DFT results

With PBEsol, we obtain for a neutral In vacancy defect (Vac(In)) in wurtzite InN (P63mc) (36-atom cell, In-rich) an E_f of 6.56 eV.